Computed values

rhombohedral ordered Mg0.5Zn0.5Te [R3m] by r²SCAN+rVV10 shifted to the HSE06 gap -> calculated offset of the absorption onset above the band gap 0.05 eV, threshold energy for direct absorption of 10 per micrometer 3.41 eV, coefficient of direct absorption for 589 nm light 0.00 per μm, ideal solar cell efficiency for a 0.5 μm thick absorber with direct absorption only 14.1 %
Rb4US5 [I4] by r²SCAN shifted to the HSE06 gap+SOC -> calculated offset of the absorption onset above the band gap 0.16 eV, threshold energy for direct absorption of 10 per micrometer 2.80 eV, coefficient of direct absorption for 589 nm light 0.00 per μm, ideal solar cell efficiency for a 0.5 μm thick absorber with direct absorption only 16.7 %
tetragonal BaTcO4 [I41/a] by r²SCAN shifted to the HSE06 gap -> calculated offset of the absorption onset above the band gap 0.23 eV, threshold energy for direct absorption of 10 per micrometer 1.93 eV, coefficient of direct absorption for 589 nm light 4.4 per μm, ideal solar cell efficiency for a 0.5 μm thick absorber with direct absorption only 14.9 %
Ac5Nb2O12 [C2/m] by r²SCAN shifted to the HSE06 gap -> calculated offset of the absorption onset above the band gap 0.11 eV, threshold energy for direct absorption of 10 per micrometer 2.77 eV, coefficient of direct absorption for 589 nm light 0.00 per μm, ideal solar cell efficiency for a 0.5 μm thick absorber with direct absorption only 8.1 %